Relaxed structures from a DFT study of Ge at the coincidence interface of Ru(0001) with β-Si3N4(0001)

They can include metastable forms and reference structures, such as a clean host or a free molecule. Learned potentials proposed many of the starting structures, and made any amorphous part.

A periodic cell (GeN96Ru149Si72), relaxed in r2SCAN with the first 67 atoms held:
318
Lattice="13.5215 0 0 -6.7608 11.71 0 0 0 24.551" pbc="T T T"
Ru 2.24 0.791 0.638
Ru 4.955 5.45 0.638
Ru -3.128 5.488 0.618
Ru -0.438 5.472 0.638
Ru 6.314 7.772 0.618
Ru -3.189 10.163 0.618
Ru 4.944 0.763 0.735
Ru -0.457 0.888 0.662
Ru -1.814 3.144 0.735
Ru 6.22 3.066 0.662
Ru 9.002 3.11 0.68
Ru 7.588 5.405 0.707
Ru -1.715 7.775 0.707
Ru 0.995 7.759 0.662
Ru 3.627 7.806 0.735
Ru -0.434 10.147 0.68
Ru -5.877 10.243 0.707
Ru 4.95 10.166 0.68
Ru 7.614 0.785 0.839
Ru 10.392 0.82 0.839
Ru 3.578 3.05 0.823
Ru 0.849 3.183 0.823
Ru 2.329 5.48 0.823
Ru -4.508 7.808 0.788
Ru 2.273 10.108 0.839
N 11.282 1.07 21.818
N 2.063 1.39 21.819
N 6.953 1.432 21.818
N 4.525 4.998 21.819
N 0.169 5.326 21.819
N 8.827 5.316 21.804
N -2.257 8.893 21.804
N 2.044 9.211 21.818
N 6.948 9.215 21.804
Si 9.543 3.704 21.879
Si -1.563 5.524 21.944
Si 5.563 6.399 21.944
Si 5.194 9.401 21.879
Si -1.219 10.318 21.879
Si -4.003 11.5 21.944
N 4.497 0.027 22.009
Si 5.221 1.648 21.953
Si -1.186 2.462 21.953
N -2.228 3.9 22.009
Si 2.723 7.603 21.953
N 4.488 7.787 22.009
N 9.013 0.001 23.216
Si 10.805 0.17 23.215
Si 7.971 1.469 23.215
N 8.974 2.833 23.203
N 2.252 3.904 23.213
Si 8.375 6.158 23.232
N -4.508 7.808 23.184
Si -2.761 8.08 23.232
Si 7.904 9.185 23.232
Si 1.502 10.075 23.215
N -0.181 10.261 23.203
N 4.724 10.329 23.203
Si 1.597 2.174 23.281
Si 4.079 4.202 23.281
Si 1.082 5.337 23.281
N -0.166 2.264 23.372
N 4.882 2.631 23.372
N -2.109 6.414 23.38
N 6.606 6.427 23.38
N 2.041 6.818 23.372
N -4.501 10.583 23.38
Ru 10.338 3.918 2.735
Ru 4.983 8.603 2.737
Ru -1.807 10.899 2.736
Ru 0.915 1.54 2.776
Ru 3.592 1.507 2.808
Ru 6.288 1.567 2.788
Ru 11.732 1.574 2.796
Ru -0.493 3.939 2.803
Ru 2.25 3.902 2.822
Ru 4.965 3.923 2.78
Ru 7.649 3.888 2.762
Ru -1.828 6.234 2.84
Ru 0.876 6.243 2.78
Ru 9.009 6.201 2.757
Ru 3.655 6.262 2.809
Ru 6.311 6.268 2.844
Ru -3.118 8.607 2.757
Ru -0.433 8.586 2.762
Ru 2.256 8.565 2.785
Ru 7.622 8.611 2.757
Ru -4.49 10.915 2.842
Ru 6.298 10.944 2.763
Ru 8.991 1.581 2.859
Ru 0.891 10.9 2.861
Ru 3.633 10.936 2.859
Ru 2.245 0.773 4.912
Ru 4.955 0.768 4.933
Ru 7.638 0.776 4.931
Ru 10.362 0.79 4.93
Ru 13.062 0.78 4.925
Ru 0.881 3.11 4.938
Ru 3.611 3.11 4.929
Ru 6.304 3.114 4.926
Ru 9.011 3.137 4.929
Ru 11.702 3.118 4.93
Ru -0.457 5.466 4.908
Ru 2.248 5.474 4.928
Ru 4.958 5.459 4.912
Ru 7.661 5.453 4.908
Ru 10.349 5.452 4.916
Ru -1.806 7.811 4.901
Ru 0.897 7.802 4.926
Ru 3.603 7.811 4.934
Ru 6.298 7.815 4.925
Ru 9.009 7.804 4.902
Ru -3.151 10.143 4.922
Ru -0.477 10.136 4.924
Ru 2.255 10.128 4.929
Ru 4.968 10.131 4.936
Ru 7.646 10.143 4.904
Ru 9.014 6.255 7.043
Ru -3.178 8.579 7.045
Ru 7.666 8.569 7.047
Ru 11.724 1.54 7.095
Ru 0.893 1.561 7.089
Ru 3.599 1.575 7.096
Ru 6.304 1.576 7.089
Ru 9.007 1.558 7.079
Ru -0.442 3.886 7.081
Ru 2.246 3.897 7.051
Ru 4.948 3.893 7.091
Ru 7.666 3.892 7.068
Ru 10.366 3.884 7.067
Ru -1.812 6.249 7.081
Ru 0.901 6.237 7.087
Ru 3.582 6.231 7.093
Ru 6.31 6.234 7.082
Ru -0.461 8.589 7.064
Ru 2.227 8.57 7.086
Ru 4.936 8.584 7.077
Ru -4.523 10.923 7.087
Ru -1.804 10.938 7.071
Ru 0.886 10.924 7.086
Ru 3.597 10.905 7.069
Ru 6.298 10.917 7.067
Ru 10.341 5.463 9.14
Ru 7.615 10.089 9.148
Ru 2.237 0.794 9.168
Ru 4.951 0.845 9.21
Ru 7.651 0.78 9.201
Ru 10.365 0.75 9.177
Ru 13.051 0.76 9.231
Ru -1.745 3.072 9.176
Ru 6.318 3.149 9.248
Ru 9.017 3.1 9.207
Ru -0.436 5.446 9.155
Ru 4.93 5.439 9.165
Ru 7.724 5.446 9.15
Ru 0.846 7.785 9.244
Ru 3.53 7.762 9.209
Ru 6.315 7.804 9.153
Ru 9.005 7.795 9.233
Ru -1.839 7.861 9.151
Ru -3.167 10.126 9.153
Ru -0.456 10.146 9.209
Ru 2.225 10.128 9.196
Ru 4.936 10.142 9.216
Ru 0.879 3.085 9.27
Ru 3.626 3.131 9.264
Ru 2.215 5.473 9.264
Ru 6.357 6.247 11.108
Ru -1.85 6.275 11.103
Ru -4.533 10.876 11.118
Ru 9.008 1.526 11.249
Ru 10.51 3.876 11.217
Ru 4.892 8.465 11.215
Ru -1.886 11.032 11.219
Ru 6.435 1.624 11.283
Ru 2.244 3.893 11.26
Ru 7.703 3.971 11.313
Ru 9.05 6.165 11.307
Ru -3.125 8.63 11.311
Ru -0.562 8.556 11.328
Ru 2.109 8.63 11.278
Ru 7.599 8.579 11.312
Ru 3.518 10.821 11.281
Ru 6.37 10.815 11.34
Ru 0.925 10.967 11.252
Ge 11.649 1.213 11.432
Ru 0.961 1.504 11.362
Ru 3.531 1.645 11.387
Ru -0.355 3.865 11.411
Ru 4.967 3.978 11.357
Ru 3.547 6.142 11.389
Ru 0.804 6.187 11.358
N 2.105 1.401 13.236
N 4.522 5.044 13.221
N 0.155 5.305 13.235
N 8.683 5.305 13.229
N -2.135 8.78 13.224
N 7.011 9.377 13.224
N 6.829 1.39 13.323
Si 5.119 1.558 13.323
Si 9.395 3.744 13.308
Si -1.575 5.625 13.282
Si 5.644 6.4 13.282
Si 2.882 7.572 13.322
N 2.196 9.155 13.308
Si 5.299 9.552 13.309
Si -1.134 10.177 13.307
Si -4.042 11.461 13.285
N 11.413 1.28 13.39
Si -1.154 2.699 13.395
N 11.153 4.014 13.368
N 4.647 7.898 13.358
N -2.245 11.572 13.357
N 9.05 0.031 14.539
N 2.275 3.926 14.523
Si 10.805 0.292 14.646
Si 7.936 1.41 14.621
Si 1.599 2.316 14.639
Si 4.009 4.131 14.617
Si 1.216 5.32 14.623
Si 8.293 6.222 14.641
N -4.496 7.825 14.579
Si -2.743 7.992 14.641
Si 8.003 9.259 14.64
Si 1.626 10.093 14.62
N 4.681 2.504 14.719
N 8.95 2.85 14.706
N 6.569 6.398 14.745
N 2.275 6.727 14.718
N -0.134 10.242 14.703
N 4.763 10.39 14.711
N -4.503 10.661 14.749
N -0.134 2.579 14.781
N -2.032 6.415 14.751
N 4.533 0.014 16.108
N 11.294 1.077 16.139
N 2.043 1.444 16.11
N 6.988 1.437 16.109
Si 5.236 1.635 16.137
Si 9.51 3.727 16.119
N -2.244 3.911 16.119
N 4.525 4.953 16.097
N 8.793 5.344 16.092
N 0.241 5.363 16.1
Si -1.521 5.528 16.146
Si 5.549 6.397 16.144
Si 2.755 7.633 16.14
N 4.511 7.831 16.109
N -2.234 8.863 16.092
N 2.058 9.252 16.109
N 6.994 9.259 16.092
Si 5.236 9.452 16.118
Si -1.184 10.288 16.114
Si -3.988 11.541 16.148
Si -1.186 2.497 16.174
N 9.026 0.013 17.529
Si 10.783 0.205 17.549
Si 7.978 1.437 17.537
Si 1.553 2.3 17.55
N 2.264 3.917 17.523
Si 4.022 4.104 17.536
Si 1.221 5.345 17.54
Si 8.306 6.203 17.53
N -4.498 7.818 17.519
Si -2.74 8.007 17.528
Si 7.982 9.247 17.529
Si 1.554 10.104 17.538
N -0.205 2.474 17.607
N 4.752 2.494 17.577
N 9.005 2.878 17.553
N -2.007 6.394 17.58
N 6.542 6.374 17.579
N 2.249 6.782 17.577
N -0.208 10.272 17.554
N 4.753 10.303 17.557
N -4.509 10.688 17.579
N 4.512 0.01 19.027
N 11.293 1.043 18.992
N 2.027 1.43 18.99
N 6.988 1.458 18.978
Si 5.227 1.628 19.023
Si -1.202 2.484 19.04
Si 9.518 3.723 18.991
N -2.245 3.912 19.033
N 4.527 4.946 18.983
N 8.781 5.333 18.968
N 0.229 5.359 18.982
Si -1.532 5.528 19.023
Si 5.554 6.386 19.023
Si 2.754 7.624 19.026
N 4.512 7.811 19.029
N -2.233 8.85 18.969
N 2.02 9.233 18.98
N 6.99 9.261 18.966
Si 5.227 9.427 18.99
Si -1.206 10.292 18.988
Si -4.004 11.529 19.025
N 9.015 0.004 20.44
Si 10.778 0.183 20.411
Si 7.978 1.44 20.408
Si 1.543 2.291 20.422
N 9.02 2.87 20.418
N 2.256 3.909 20.442
Si 4.015 4.098 20.416
Si 1.211 5.336 20.419
Si 8.3 6.199 20.398
N -4.505 7.811 20.417
Si -2.75 7.997 20.396
Si 7.978 9.238 20.398
Si 1.53 10.097 20.409
N -0.228 10.284 20.421
N 4.735 10.276 20.42
N -0.212 2.468 20.479
N 4.74 2.49 20.469
N -2.027 6.386 20.467
N 6.543 6.378 20.468
N 2.243 6.768 20.468
N -4.509 10.669 20.466

A slab (GeN96Ru149Si72), relaxed in r2SCAN with the first 67 atoms held:
318
Lattice="13.5215 0 0 -6.7608 11.71 0 0 0 35.77" pbc="T T F"
N 11.282 1.07 15.294
N 2.063 1.39 15.295
N 6.953 1.432 15.294
N 4.525 4.998 15.295
N 0.169 5.326 15.295
N 8.827 5.316 15.28
N -2.257 8.893 15.28
N 2.044 9.211 15.294
N 6.948 9.215 15.28
Si 5.221 1.648 15.429
Si -1.186 2.462 15.429
Si 9.543 3.704 15.356
Si -1.563 5.524 15.421
Si 5.563 6.399 15.421
Si 2.723 7.604 15.429
Si 5.194 9.401 15.356
Si -1.219 10.318 15.356
Si -4.003 11.5 15.421
N 4.496 0.027 15.486
N -2.228 3.9 15.486
N 4.488 7.787 15.486
N 9.013 0.001 16.692
Si 10.805 0.17 16.692
Si 7.971 1.469 16.692
N 8.974 2.833 16.679
N 2.252 3.904 16.69
Si 8.375 6.158 16.708
N -4.508 7.808 16.66
Si -2.761 8.08 16.708
Si 7.904 9.185 16.708
Si 1.502 10.075 16.692
N -0.181 10.261 16.679
N 4.724 10.329 16.679
Si 1.597 2.174 16.758
N -0.166 2.264 16.848
N 4.882 2.631 16.848
Si 4.079 4.202 16.758
Si 1.082 5.337 16.758
N 2.041 6.818 16.848
N -2.109 6.414 16.856
N 6.606 6.427 16.856
N -4.501 10.583 16.856
Ru -3.128 5.488 18.645
Ru 6.313 7.772 18.645
Ru -3.189 10.163 18.645
Ru 2.24 0.791 18.666
Ru -0.457 0.888 18.69
Ru 6.22 3.066 18.69
Ru 9.002 3.11 18.708
Ru 4.955 5.45 18.666
Ru 7.588 5.405 18.734
Ru -0.438 5.472 18.666
Ru -1.716 7.775 18.734
Ru 0.995 7.76 18.69
Ru -0.434 10.147 18.708
Ru -5.877 10.243 18.734
Ru 4.95 10.166 18.708
Ru 4.944 0.763 18.763
Ru 3.578 3.05 18.85
Ru -1.814 3.144 18.763
Ru 0.849 3.183 18.85
Ru 2.329 5.48 18.85
Ru -4.508 7.808 18.815
Ru 3.627 7.806 18.763
Ru 7.614 0.785 18.866
Ru 10.392 0.82 18.866
Ru 2.272 10.108 18.866
N 4.504 0.002 6.501
N -2.253 3.906 6.5
N 4.506 7.806 6.501
N 11.256 1.064 6.7
N 2.05 1.436 6.706
N 6.972 1.412 6.7
N 4.492 4.963 6.706
N 0.216 5.314 6.706
N 8.81 5.338 6.694
N -2.267 8.867 6.694
N 2.051 9.238 6.7
N 6.976 9.219 6.694
Si 2.808 0.046 6.945
Si 5.39 1.45 6.946
Si 12.079 2.415 6.945
Si 9.569 3.949 6.934
Si -1.367 5.352 6.945
Si 5.316 6.315 6.945
Si 2.81 7.849 6.946
Si 5.393 9.256 6.934
Si -1.444 10.22 6.934
Si 10.762 0.188 8.049
Si 7.978 1.423 8.049
Si 8.299 6.202 8.046
Si -2.76 7.992 8.046
Si 7.98 9.23 8.046
Si 1.539 10.103 8.049
N 9.013 0.001 8.077
Si 1.538 2.298 8.058
N 9.059 2.851 8.14
N 2.252 3.905 8.086
Si 4.001 4.089 8.058
Si 1.219 5.326 8.058
N -4.508 7.808 8.071
N 4.698 10.247 8.14
N -0.238 10.326 8.14
N 4.697 2.44 8.155
N -0.238 2.52 8.155
N -2.063 6.343 8.151
N 6.522 6.423 8.151
N 2.299 6.753 8.155
N -4.462 10.658 8.151
N 4.505 0.001 9.553
N 11.294 1.004 9.569
N 1.979 1.429 9.576
N 7.005 1.475 9.569
Si 5.248 1.623 9.623
Si -1.221 2.451 9.623
Si 9.491 3.737 9.606
N -2.255 3.905 9.553
N 4.533 4.905 9.576
N 8.739 5.333 9.563
N 0.245 5.379 9.576
Si -1.512 5.526 9.621
Si 5.539 6.354 9.621
Si 2.73 7.639 9.623
N 4.506 7.807 9.553
N -2.228 8.808 9.563
N 1.98 9.235 9.569
N 7.006 9.283 9.563
Si 5.249 9.43 9.606
Si -1.222 10.257 9.606
Si -4.031 11.544 9.621
N 9.013 0.001 11.019
Si 10.769 0.186 11.005
Si 7.976 1.429 11.005
Si 1.534 2.293 11.014
N -0.229 2.47 11.05
N 4.736 2.473 11.05
N 9.011 2.868 11.027
N 2.252 3.905 11.025
Si 4.007 4.088 11.014
Si 1.216 5.333 11.014
Si 8.294 6.198 10.999
N -2.024 6.376 11.047
N 6.531 6.372 11.047
N 2.25 6.771 11.05
N -4.508 7.808 11.005
Si -2.754 7.99 10.999
Si 7.979 9.236 10.999
Si 1.534 10.099 11.005
N -0.229 10.277 11.027
N 4.736 10.279 11.027
N -4.511 10.676 11.046
N 8.771 5.327 12.44
N -2.239 8.838 12.44
N 6.986 9.258 12.44
N 4.503 0.003 12.497
N 11.289 1.031 12.45
N 2.009 1.422 12.459
N 6.984 1.457 12.45
Si 5.223 1.619 12.501
Si -1.212 2.475 12.501
Si 9.512 3.72 12.467
N -2.252 3.906 12.497
N 4.524 4.935 12.459
N 0.224 5.357 12.459
Si -1.535 5.52 12.497
Si 5.546 6.377 12.497
Si 2.747 7.62 12.501
N 4.506 7.804 12.497
N 2.007 9.225 12.45
Si 5.224 9.419 12.467
Si -1.218 10.284 12.467
Si -4.014 11.526 12.497
N 9.013 0.001 13.916
Si 10.776 0.182 13.882
Si 7.976 1.437 13.882
Si 1.538 2.287 13.895
N -0.219 2.464 13.943
N 4.735 2.485 13.943
N 9.019 2.868 13.894
N 2.252 3.905 13.923
Si 4.011 4.094 13.895
Si 1.209 5.333 13.895
Si 8.296 6.196 13.873
N -2.031 6.381 13.94
N 6.539 6.376 13.94
N 2.241 6.765 13.943
N -4.508 7.808 13.895
Si -2.754 7.993 13.873
Si 7.975 9.235 13.873
Si 1.528 10.094 13.882
N -0.233 10.283 13.894
N 4.732 10.273 13.894
N -4.511 10.667 13.94
Ru 0.913 1.539 20.808
Ru 3.591 1.504 20.83
Ru 6.285 1.567 20.817
Ru 11.733 1.577 20.817
Ru -0.495 3.943 20.83
Ru 4.967 3.926 20.805
Ru 7.649 3.886 20.792
Ru 10.34 3.921 20.767
Ru 0.873 6.243 20.807
Ru 9.008 6.204 20.789
Ru 3.66 6.262 20.828
Ru -3.118 8.604 20.793
Ru -0.434 8.585 20.795
Ru 2.259 8.564 20.82
Ru 4.984 8.601 20.766
Ru 7.627 8.612 20.788
Ru -1.806 10.897 20.767
Ru 6.303 10.947 20.792
Ru 8.991 1.582 20.888
Ru 2.252 3.902 20.853
Ru -1.829 6.236 20.871
Ru 6.312 6.272 20.884
Ru -4.491 10.912 20.87
Ru 0.893 10.898 20.888
Ru 3.634 10.937 20.889
Ru 2.248 0.775 22.945
Ru 3.616 3.112 22.948
Ru -0.457 5.474 22.945
Ru 2.252 5.485 22.948
Ru 4.964 5.466 22.942
Ru 7.663 5.461 22.937
Ru 10.349 5.462 22.946
Ru -1.803 7.814 22.942
Ru 6.309 7.827 22.945
Ru -3.144 10.142 22.949
Ru 7.656 10.153 22.941
Ru 4.962 0.766 22.966
Ru 7.644 0.778 22.96
Ru 10.369 0.797 22.959
Ru 13.065 0.785 22.957
Ru 0.884 3.12 22.951
Ru 6.306 3.119 22.963
Ru 9.012 3.146 22.953
Ru 11.7 3.13 22.966
Ru -4.508 7.809 22.966
Ru 0.905 7.812 22.956
Ru 3.613 7.82 22.973
Ru -0.472 10.14 22.957
Ru 2.264 10.143 22.96
Ru 4.974 10.145 22.956
Ru 0.904 1.563 25.112
Ru 3.6 1.562 25.109
Ru 6.306 1.569 25.121
Ru 9.012 1.564 25.114
Ru 11.72 1.562 25.117
Ru -0.451 3.909 25.11
Ru 2.252 3.904 25.092
Ru 4.952 3.902 25.1
Ru 7.66 3.903 25.098
Ru 10.36 3.909 25.116
Ru -1.807 6.246 25.117
Ru 0.898 6.242 25.114
Ru 3.601 6.245 25.1
Ru 6.309 6.25 25.118
Ru 9.013 6.247 25.093
Ru -3.159 8.584 25.109
Ru -0.454 8.588 25.109
Ru 2.254 8.581 25.121
Ru 4.958 8.592 25.102
Ru 7.663 8.593 25.09
Ru -4.509 10.926 25.117
Ru -1.804 10.924 25.114
Ru 0.899 10.926 25.117
Ru 3.606 10.931 25.116
Ru 6.311 10.93 25.114
Ru -0.45 0.786 27.247
Ru 2.256 0.78 27.24
Ru 7.661 0.781 27.241
Ru 10.36 0.78 27.244
Ru 0.896 3.121 27.24
Ru 3.608 3.124 27.245
Ru 6.306 3.126 27.25
Ru 9.006 3.126 27.245
Ru -0.453 5.468 27.241
Ru 2.255 5.467 27.244
Ru 4.962 5.466 27.195
Ru 7.656 5.469 27.199
Ru 10.359 5.469 27.246
Ru -1.807 7.807 27.241
Ru 0.897 7.804 27.25
Ru 6.312 7.805 27.202
Ru -3.157 10.146 27.244
Ru 2.251 10.149 27.244
Ru 4.957 10.146 27.246
Ru 7.662 10.143 27.246
Ru 4.954 0.78 27.25
Ru -1.803 3.122 27.251
Ru 3.607 7.805 27.253
Ru 9.01 7.807 27.255
Ru -0.453 10.147 27.25
Ru 0.901 1.561 29.292
Ru 3.628 1.6 29.291
Ru 6.309 1.563 29.297
Ru 8.988 1.6 29.292
Ru 11.715 1.557 29.291
Ru -0.453 3.906 29.291
Ru 2.244 3.897 29.279
Ru 4.931 3.872 29.302
Ru 7.682 3.872 29.302
Ru 10.37 3.9 29.286
Ru -1.851 6.247 29.296
Ru 0.95 6.246 29.292
Ru 3.562 6.24 29.3
Ru 9.056 6.24 29.303
Ru -3.16 8.585 29.3
Ru -0.455 8.591 29.29
Ru 2.252 8.585 29.298
Ru 4.945 8.621 29.302
Ru 7.673 8.622 29.303
Ru -4.53 10.891 29.296
Ru -1.804 10.926 29.289
Ru 0.898 10.929 29.29
Ru 3.622 10.889 29.291
Ru 6.309 10.939 29.286
Ge 6.31 6.245 29.43

A slab (GeN96Ru150Si72), relaxed in r2SCAN with the first 67 atoms held:
319
Lattice="13.5215 0 0 -6.7608 11.71 0 0 0 35.77" pbc="T T F"
N 11.282 1.07 15.294
N 2.063 1.39 15.295
N 6.953 1.432 15.294
N 4.525 4.998 15.295
N 0.169 5.326 15.295
N 8.827 5.316 15.28
N -2.257 8.893 15.28
N 2.044 9.211 15.294
N 6.948 9.215 15.28
Si 5.221 1.648 15.429
Si -1.186 2.462 15.429
Si 9.543 3.704 15.356
Si -1.563 5.524 15.421
Si 5.563 6.399 15.421
Si 2.723 7.604 15.429
Si 5.194 9.401 15.356
Si -1.219 10.318 15.356
Si -4.003 11.5 15.421
N 4.496 0.027 15.486
N -2.228 3.9 15.486
N 4.488 7.787 15.486
N 9.013 0.001 16.692
Si 10.805 0.17 16.692
Si 7.971 1.469 16.692
N 8.974 2.833 16.679
N 2.252 3.904 16.69
Si 8.375 6.158 16.708
N -4.508 7.808 16.66
Si -2.761 8.08 16.708
Si 7.904 9.185 16.708
Si 1.502 10.075 16.692
N -0.181 10.261 16.679
N 4.724 10.329 16.679
Si 1.597 2.174 16.758
N -0.166 2.264 16.848
N 4.882 2.631 16.848
Si 4.079 4.202 16.758
Si 1.082 5.337 16.758
N 2.041 6.818 16.848
N -2.109 6.414 16.856
N 6.606 6.427 16.856
N -4.501 10.583 16.856
Ru -3.128 5.488 18.645
Ru 6.313 7.772 18.645
Ru -3.189 10.163 18.645
Ru 2.24 0.791 18.666
Ru -0.457 0.888 18.69
Ru 6.22 3.066 18.69
Ru 9.002 3.11 18.708
Ru 4.955 5.45 18.666
Ru 7.588 5.405 18.734
Ru -0.438 5.472 18.666
Ru -1.716 7.775 18.734
Ru 0.995 7.76 18.69
Ru -0.434 10.147 18.708
Ru -5.877 10.243 18.734
Ru 4.95 10.166 18.708
Ru 4.944 0.763 18.763
Ru 3.578 3.05 18.85
Ru -1.814 3.144 18.763
Ru 0.849 3.183 18.85
Ru 2.329 5.48 18.85
Ru -4.508 7.808 18.815
Ru 3.627 7.806 18.763
Ru 7.614 0.785 18.866
Ru 10.392 0.82 18.866
Ru 2.272 10.108 18.866
N 4.504 0.002 6.499
N -2.253 3.906 6.499
N 4.506 7.806 6.499
N 11.256 1.064 6.699
N 2.05 1.437 6.706
N 6.972 1.412 6.699
N 4.492 4.964 6.706
N 0.216 5.314 6.706
N 8.81 5.338 6.693
N -2.268 8.867 6.694
N 2.052 9.238 6.699
N 6.976 9.219 6.693
Si 2.809 0.046 6.944
Si 5.39 1.45 6.944
Si 12.079 2.416 6.944
Si 9.57 3.949 6.932
Si -1.367 5.352 6.944
Si 5.316 6.316 6.944
Si 2.81 7.849 6.944
Si 5.393 9.256 6.933
Si -1.444 10.22 6.933
Si 10.763 0.188 8.049
Si 7.978 1.423 8.049
Si 8.299 6.202 8.045
Si -2.76 7.992 8.045
Si 7.98 9.23 8.045
Si 1.539 10.104 8.049
N 9.013 0.001 8.078
Si 1.538 2.299 8.057
N 9.059 2.851 8.139
N 2.253 3.905 8.087
Si 4.001 4.089 8.057
Si 1.219 5.327 8.057
N -4.508 7.808 8.071
N 4.698 10.247 8.139
N -0.238 10.326 8.139
N 4.696 2.44 8.154
N -0.238 2.521 8.153
N -2.063 6.343 8.15
N 6.522 6.423 8.15
N 2.3 6.754 8.153
N -4.462 10.658 8.15
N 4.505 0.001 9.552
N 11.295 1.003 9.568
N 1.978 1.429 9.576
N 7.005 1.476 9.568
Si 5.248 1.623 9.622
Si -1.221 2.452 9.622
Si 9.491 3.737 9.606
N -2.255 3.905 9.552
N 4.534 4.905 9.576
N 8.739 5.332 9.562
N 0.245 5.38 9.576
Si -1.512 5.526 9.62
Si 5.539 6.354 9.62
Si 2.731 7.639 9.622
N 4.507 7.808 9.552
N -2.227 8.808 9.562
N 1.98 9.235 9.568
N 7.007 9.284 9.562
Si 5.249 9.43 9.606
Si -1.221 10.257 9.606
Si -4.03 11.544 9.62
N 9.013 0.001 11.019
Si 10.769 0.186 11.005
Si 7.976 1.429 11.005
Si 1.534 2.293 11.013
N -0.229 2.471 11.049
N 4.735 2.473 11.049
N 9.012 2.868 11.026
N 2.252 3.905 11.024
Si 4.008 4.088 11.013
Si 1.216 5.333 11.013
Si 8.294 6.198 10.998
N -2.024 6.376 11.046
N 6.531 6.373 11.046
N 2.251 6.771 11.049
N -4.508 7.808 11.004
Si -2.754 7.99 10.998
Si 7.979 9.236 10.998
Si 1.534 10.099 11.005
N -0.229 10.277 11.026
N 4.735 10.279 11.026
N -4.51 10.675 11.046
N 11.289 1.031 12.45
N 6.984 1.457 12.45
N 8.771 5.327 12.44
N -2.238 8.838 12.44
N 2.006 9.225 12.45
N 6.986 9.259 12.44
N 4.503 0.003 12.497
N 2.009 1.422 12.458
Si 5.223 1.619 12.5
Si -1.212 2.475 12.5
Si 9.512 3.72 12.467
N -2.251 3.907 12.497
N 4.525 4.935 12.458
N 0.224 5.357 12.458
Si -1.535 5.52 12.496
Si 5.546 6.377 12.496
Si 2.747 7.62 12.5
N 4.506 7.804 12.497
Si 5.224 9.419 12.467
Si -1.218 10.284 12.467
Si -4.013 11.527 12.496
N 9.013 0.001 13.916
Si 10.776 0.182 13.882
Si 7.976 1.437 13.882
Si 1.538 2.287 13.895
N -0.219 2.464 13.943
N 4.736 2.485 13.943
N 9.019 2.868 13.894
N 2.252 3.905 13.923
Si 4.011 4.094 13.895
Si 1.209 5.333 13.895
Si 8.296 6.196 13.872
N -2.031 6.381 13.94
N 6.539 6.376 13.94
N 2.241 6.765 13.943
N -4.508 7.808 13.895
Si -2.754 7.993 13.872
Si 7.975 9.235 13.872
Si 1.528 10.094 13.882
N -0.233 10.283 13.894
N 4.732 10.273 13.894
N -4.511 10.667 13.939
Ru 0.914 1.539 20.808
Ru 3.591 1.503 20.829
Ru 6.285 1.567 20.814
Ru 11.733 1.577 20.816
Ru -0.495 3.943 20.829
Ru 4.968 3.926 20.807
Ru 7.648 3.888 20.794
Ru 10.34 3.92 20.768
Ru 0.873 6.243 20.806
Ru 9.008 6.204 20.79
Ru 3.66 6.262 20.829
Ru -3.118 8.604 20.791
Ru -0.433 8.585 20.794
Ru 2.259 8.563 20.817
Ru 4.985 8.599 20.773
Ru 7.627 8.611 20.791
Ru -1.807 10.897 20.767
Ru 6.304 10.946 20.798
Ru 8.991 1.581 20.889
Ru 2.252 3.902 20.853
Ru -1.828 6.236 20.871
Ru 6.312 6.273 20.872
Ru -4.49 10.913 20.871
Ru 0.895 10.899 20.889
Ru 3.632 10.938 20.893
Ru 2.248 0.775 22.944
Ru 0.883 3.12 22.948
Ru 3.616 3.113 22.949
Ru -0.456 5.473 22.944
Ru 2.256 5.484 22.946
Ru 4.963 5.467 22.943
Ru 7.663 5.463 22.938
Ru 10.348 5.462 22.946
Ru -1.802 7.814 22.939
Ru -3.144 10.143 22.945
Ru 7.655 10.151 22.944
Ru 4.961 0.766 22.965
Ru 7.644 0.779 22.958
Ru 10.368 0.798 22.962
Ru 13.065 0.786 22.958
Ru 6.307 3.12 22.953
Ru 9.011 3.147 22.953
Ru 11.7 3.131 22.965
Ru -4.509 7.809 22.959
Ru 0.905 7.811 22.953
Ru 3.616 7.822 22.969
Ru 6.311 7.827 22.951
Ru -0.472 10.141 22.953
Ru 2.265 10.142 22.962
Ru 4.975 10.143 22.954
Ru 0.902 1.564 25.111
Ru 3.6 1.562 25.11
Ru 6.306 1.566 25.116
Ru 9.012 1.563 25.113
Ru 11.722 1.562 25.107
Ru -0.451 3.906 25.107
Ru 2.252 3.904 25.087
Ru 4.953 3.906 25.111
Ru 7.657 3.906 25.107
Ru 10.361 3.909 25.109
Ru -1.808 6.247 25.113
Ru 0.898 6.243 25.11
Ru 3.604 6.243 25.11
Ru 6.31 6.249 25.115
Ru 9.01 6.246 25.101
Ru -3.155 8.586 25.099
Ru -0.453 8.585 25.104
Ru 2.252 8.582 25.107
Ru 4.961 8.594 25.121
Ru 7.66 8.591 25.096
Ru -4.508 10.926 25.116
Ru -1.806 10.925 25.113
Ru 0.901 10.927 25.115
Ru 3.608 10.929 25.124
Ru 6.307 10.929 25.118
Ru -0.453 0.787 27.247
Ru 2.251 0.78 27.234
Ru 7.66 0.78 27.237
Ru 10.366 0.788 27.238
Ru 0.9 3.125 27.241
Ru 3.602 3.122 27.242
Ru 6.308 3.125 27.249
Ru 9.01 3.126 27.24
Ru -0.453 5.464 27.237
Ru 2.251 5.463 27.24
Ru 4.956 5.465 27.234
Ru 7.663 5.465 27.239
Ru 10.361 5.467 27.242
Ru -1.807 7.808 27.24
Ru 3.601 7.807 27.249
Ru 6.316 7.807 27.24
Ru -5.856 10.141 27.238
Ru -3.157 10.145 27.242
Ru -0.454 10.146 27.241
Ru 2.246 10.144 27.24
Ru 4.955 0.778 27.251
Ru -1.806 3.129 27.255
Ru -4.506 7.804 27.258
Ru 0.895 7.803 27.253
Ru 4.957 10.149 27.253
Ru 0.901 1.567 29.291
Ru 3.607 1.561 29.286
Ru 6.306 1.565 29.286
Ru 9.007 1.563 29.291
Ru 11.718 1.594 29.288
Ru -0.451 3.901 29.288
Ru 2.252 3.904 29.282
Ru 4.953 3.896 29.286
Ru 7.661 3.904 29.288
Ru 10.361 3.903 29.287
Ru -1.804 6.247 29.294
Ru 0.905 6.24 29.288
Ru 3.604 6.24 29.291
Ru 6.305 6.238 29.296
Ru 9.009 6.242 29.29
Ru 4.961 8.48 29.329
Ru -3.158 8.589 29.291
Ru -0.454 8.59 29.288
Ru 2.222 8.57 29.287
Ru 7.687 8.573 29.289
Ru -4.507 10.932 29.297
Ru -1.806 10.928 29.289
Ru 0.897 10.93 29.29
Ru 3.514 10.984 29.327
Ru 6.397 10.979 29.325
Ge 4.953 10.149 31.119
